Computed values

RhHfTe4 [P2/m]
functional: r2SCAN+rVV10
interband ε2 (0.5 eV): 9.2
interband ε2 (0.75 eV): 15
interband ε2 (1 eV): 11
interband ε2 (1.25 eV): 9.4
interband ε2 (1.5 eV): 10
interband ε2 (2 eV): 15

MgAu3In [Cm]
functional: r2SCAN
interband ε2 (3 eV): 7.3
interband ε2 (5 eV): 3.9

Nb4ZnC2 [Cmcm]
functional: r2SCAN
interband ε2 (3 eV): 16
interband ε2 (5 eV): 11

In2TeCl [Pmmn]
functional: r2SCAN+rVV10
interband ε2 (0.5 eV): 2.0
interband ε2 (0.75 eV): 1.5
interband ε2 (1 eV): 0.86
interband ε2 (1.25 eV): 1.9
interband ε2 (1.5 eV): 4.7
interband ε2 (2 eV): 8.8